DFT results

Within r²SCAN with semicore states, an In atom (bonded to 6 O at 2.09 to 2.41 Å) in amorphous In-Ga-O with In:Ga = 2:1 (defect-free quenched configuration #4) (remark: such values missed their lab check, which had only other elements; a learned potential made the glass) is found to have a quadrupole coupling C_Q of ¹¹⁵In of -226 MHz.

Within LAK on r²SCAN geometries, an In atom (bonded to 6 O; 3.96 Å from the defect) at an O vacancy holding one H (charge -1; as H on metal; the missing O was bonded to 2 In and 2 Zn; nearest metals Zn at 2.1 Å, Zn at 2.2 Å, In at 2.5 Å, In at 2.5 Å and In at 3.2 Å) in amorphous In-Zn-O with In:Zn = 2:1 (remark: such values missed their lab check, which had only other elements; a learned potential made the glass; the structure isn't a minimum in HSE06; it may ionize in a larger cell; metals trap two of the electrons, and in HSE06 such forms are almost never as stable as charge +1; includes a lasting rearrangement of the glass) is found to have a quadrupole coupling C_Q of ¹¹⁵In of 211 MHz.

An In atom (neighbours O at 2.01, 2.04, 2.18, 2.28 and 2.31 Å; nearest metal Zn at 3.06 Å; 2.42 Å from the defect) at an O vacancy (charge +2; the missing O was bonded to 3 In and 1 Zn; nearest metals Zn at 2.1 Å, In at 2.4 Å, In at 2.5 Å, In at 2.6 Å and In at 3.1 Å) in amorphous In-Zn-O with In:Zn = 5:1 was studied in HSE06 on r²SCAN geometries (remark: such values missed their lab check, which had only other elements; a learned potential made the glass), where its quadrupole coupling C_Q of ¹¹⁵In equals -474 MHz and its field-gradient asymmetry η equals 0.50.

An In atom (bonded to 5 O; to 6 O without the defect; 2.67 Å from the defect) at an O vacancy (charge +2; the missing O was bonded to 3 In and 1 Ga; nearest metals Ga at 2.0 Å, In at 2.3 Å, In at 2.7 Å, In at 2.8 Å and In at 3.1 Å) in amorphous In-Ga-O with In:Ga = 3:1 was studied in r2SCAN meta-GGA (remark: such values missed their lab check, which had only other elements; a learned potential made the glass), where its quadrupole coupling C_Q of ¹¹⁵In equals 317 MHz and its field-gradient asymmetry η equals 0.58.